Simulation summary

Formula, Symmetry, Theory, Remark, ω_max(Γ) [1/cm]
monoclinic AuZnGaSe₃, Cm, GGA-PBEsol, without LO-TO splitting, 258